DFT results

gaseous SnCp(OH)⁻, doublet, rearranged, anion of: (cyclopentadienyl)(hydroxo)tin by ωB97X-D3(BJ) -> minimum interatomic separation between Sn and C 2.483 Å, Sn–O distance 2.070 Å